crystal & symmetry & theory & result \\
\hline
Cu2AuZn2 & P4/mbm, No. 127 & r2SCAN & total DOS at the Fermi energy calculated with SOC 0.25 per eV per atom \\
Nb2VW2Mo4 & C2/m & r2SCAN & volume per atom 15.9 Å³ per atom \\